* orthorhombic LaIrO3 (Pnma, no. 62), (010) facet, top layer half a plane of Ir, then O, from the bulk band edges: HSE06 IP 5.83 eV